r2SCAN meta-GGA run on LiBaCaCuO4 (Pmm2), 2 + 2 superlattice finished: hole effective mass mh* harmonically averaged over directions = 1.133 m₀
r2SCAN meta-GGA run on Ca6S5 (C2/m) (remark: doubtful) finished: hole effective mass mh* harmonically averaged over directions = 2.201 m₀
HISS run on Ag2ScAlO4 (P2/m), 3 + 3 superlattice finished: hole effective mass mh* harmonically averaged over directions = 1.332 m₀
HSE06 hybrid DFT run on CsKCAs2 (C2/m), 2 + 2 superlattice finished: hole effective mass mh* harmonically averaged over directions = 1.076 m₀
DFT (PBEsol) run on CsRbBr2Cl4 (R-3m), 2 + 2 superlattice finished: hole effective mass mh* harmonically averaged over directions = 1.913 m₀
DFT (PBEsol) run on Ba2Sr2AgAuO4F2 (Cm), 2 + 2 superlattice (remark: doubtful) finished: hole effective mass mh* harmonically averaged over directions = 5.590 m₀
TASK run on SnSeS (Pc), 2 + 2 superlattice (remark: doubtful) finished: hole effective mass mh* harmonically averaged over directions = 0.993 m₀
DFT (PBEsol) run on BaLiAs (Cmcm) finished: hole effective mass mh* harmonically averaged over directions = 0.310 m₀
MVS run on In2NbVO8 (C2/m), 2 + 2 superlattice finished: hole effective mass mh* harmonically averaged over directions = 1.776 m₀
DFT (PBEsol) run on Mg4SSe3 (I-42m) (remark: doubtful) finished: hole effective mass mh* harmonically averaged over directions = 0.541 m₀
r2SCAN meta-GGA run on Cs2BiSbS4 (R3m), 1 + 1 superlattice finished: hole effective mass mh* harmonically averaged over directions = 1.923 m₀
DFT (PBEsol) run on BaSbO3 (C2/m) (remark: doubtful) finished: hole effective mass mh* harmonically averaged over directions = 0.621 m₀
r2SCAN meta-GGA run on SrCaMo2O8 (P-1), 2 + 2 superlattice finished: hole effective mass mh* harmonically averaged over directions = 2.389 m₀
DFT (PBEsol) run on MgGeSbAs (I212121), 1 + 1 superlattice (remark: doubtful: the gap is so narrow that the bands may be inverted) finished: hole effective mass mh* harmonically averaged over directions = 0.073 m₀
MS2 run on ScAlO3 (Pm-3m) finished: hole effective mass mh* harmonically averaged over directions = 0.664 m₀
HSE06 hybrid DFT run on Ca2SiGeO6 (Fm-3m), 1 + 1 superlattice (remark: doubtful) finished: hole effective mass mh* harmonically averaged over directions = 0.885 m₀